| compound | case | functional | remark | out-of-plane electric field E_z inside the film (negative if antiparallel to P) [MV/cm] |
|---|---|---|---|---|
| shorted Hf₀.₅Zr₀.₅O₂-based FeCAP (Pca21 phase, (111) orientation) with Pt(111) electrodes | 6 cation planes thick, ordered alloy, fcc Pt strained to fit the film, abrupt single-domain model, polarization counted from cubic fluorite, with W in place of all the outermost cations and 1 O added for each outermost cation at its top interface, polarized toward the top interface | RPBE on r²SCAN+rVV10 geometries | not checked against measurements; an electrode reconstructed; the film became distorted at an interface | -2.8 |